DFT results

rev-vdW-DF2 predicts that the (10-10) surface of ScTi2Zn6 (P6/mmm) (6.4 Å film) has a density of states within about 0.2 eV of the Fermi level of 1.190 states/eV per atom.